{"compound": "Zr2Hf2CN3", "space_group": "R-3m, no. 166", "method": "r²SCAN", "density of states within about 0.4 eV of the Fermi level [states/eV per atom]": 0.245}
{"compound": "Al2PtLi", "space_group": "Fm-3m, no. 225", "method": "PBEsol", "density of states within about 0.4 eV of the Fermi level [states/eV per atom]": 0.213}
{"compound": "TiN", "system": "Ta atom occupying a Ti lattice site (TaTi), 1/16 substitution", "method": "PBEsol", "density of states within about 0.4 eV of the Fermi level [states/eV per atom]": 0.411}
{"compound": "delafossite CoPdO2", "method": "PBEsol", "density of states within about 0.4 eV of the Fermi level [states/eV per atom]": 0.330}
{"compound": "Sn5CdO6", "space_group": "Pmm2, no. 25", "system": "Sb atom occupying a Sn lattice site (SbSn) (site 2 of 3), 1/10 substitution", "method": "PBE+D3", "density of states within about 0.4 eV of the Fermi level [states/eV per atom]": 0.142}
{"compound": "Pb2Pd", "space_group": "I4/mcm, no. 140", "method": "SCAN", "density of states within about 0.4 eV of the Fermi level [states/eV per atom]": 0.455}
{"compound": "LiPtF6", "space_group": "R-3", "system": "neutral Pt-on-Li antisite, 32-atom cell", "method": "LAK", "density of states within about 0.4 eV of the Fermi level [states/eV per atom]": 0.492}
{"compound": "Al", "method": "revPBE+D3(BJ)", "density of states within about 0.4 eV of the Fermi level [states/eV per atom]": 0.392, "shear modulus (Hill average) [GPa]": 40.53, "Young's modulus (Hill average) [GPa]": 106.1, "elastic constant C11 [GPa]": 135.5, "elastic constant C12 [GPa]": 71.32, "elastic constant C44 [GPa]": 47.36, "experiment": "shear modulus 27 GPa (291 K), Young's modulus 70 GPa (bulk), C11 106.43 GPa (single crystal, 300 K), C12 62.2 GPa (fcc, single crystal, 298 K), C44 29 GPa (fcc, single crystal)"}